crystal  system  theory  remark  result
low-cristobalite SiO₂(101) (single-silanol coverage: 4.9 nm⁻²)  band of the bend of OH bonded to Al (mixed with the symmetric Al-O stretch of OH bonded to Al; skeletal bend at Al bonded to four O; the higher in wavenumber of 2 such; one mode per cell) at the reacting site before the step Al-O-H* + HfCl4 → Al-O-HfCl3* + HCl (earlier: AlMe3 monomer binds at O-H and loses Me as CH4, then H2O replaces the grafted group's Me with OH, releasing CH4 (twice)), in-plane cell area of 1.6 nm²  DFT (PBEsol)  not checked against measurements; less sure, as it couples to atoms that were held  infrared intensity (per cell, field normal to the surface) 3.6 km/mol
bare amorphous InGaZnO4  band of the Al-C stretch of CH3 bonded to Al (one mode per cell) at the reacting site before the step AlMe2* → AlMe* + Me* (earlier: AlMe3 monomer dissociates at its bond to Me), 1.2 nm² cell  DFT (PBEsol)  not checked against measurements; one small patch, and a learned potential made the glass; rough, from few k-points  infrared intensity (per cell, summed over both in-plane directions) 22 km/mol
otherwise H-covered Si(110)  band of the bend of SiH bonded to Ge and two Si (mixed with the bend of SiH bonded to three Si; 2 modes per cell) at the reacting site after the step SiHCl3(g) → SiHCl2* + Cl* (at two bonded surface atoms (bare Ge and bare Ge)), 1.3 nm² cell  r2SCAN+rVV10  not checked against measurements; the product may have lower forms  infrared intensity (per cell, field normal to the surface) 0.1 km/mol